MgZn₃STe₃ [Amm2, No. 38], under uniaxial strain of +2% in the [100] direction by TPSSh => theoretical band gap 1.3 eV
Pd-Co-Pt-Sn compound PdCo₂PtSn₂ [P3m1, No. 156] by HLE17 => density of states N(E) averaged over approximately E_F ± 0.2 eV 0.498 states/eV per atom, spin polarisation near the Fermi level -41.20 %, maximum local spin moment 1.718 μ_B